First-principles data

[PET-OMat-S (machine-learned potential)] monoclinic Ga6InP2N2Sb3 (space group Cm) (remark: doubtful: the cell and its end members may not have kept one structure): energy of mixing from InGa6P4Sb3 and InGa6N4Sb3 in the Cm structure = 49.81 meV/atom
[PBEsol] InGa6PN3Sb3 (space group Cm) (remark: doubtful: the cell and its end members may not have kept one structure): energy of mixing from InGa6P4Sb3 and InGa6N4Sb3 in the Cm structure = 59.13 meV/atom